Simulation summary

Cd1 Mg2 Se5 Zn2 (Imm2), (010)-oriented surface, ZnSe termination above MgSe, from the bulk band edges / HSE06 hybrid DFT / VBM depth below vacuum: 6.52 eV
Bi6HfO8(PO4)2 (C2), Fe on Hf's site / r2SCAN with HSE06 band edges (remark: further charges may be stable) / zero-phonon transition energy for electron capture by the q = 0 defect: 2.70 eV / Franck-Condon shift dFC for capture of an electron by a center of charge 0: 1.10 eV / average phonon energy for electron capture in charge state 0: 75 meV / lower bound on the Huang–Rhys factor S for electron capture in charge state 0: 14.7 / configuration-coordinate crossing-point barrier for electron capture by the 0 charge state: 0.58 eV / luminescence peak if a centre of charge 0 captures an electron radiatively: 1.60 eV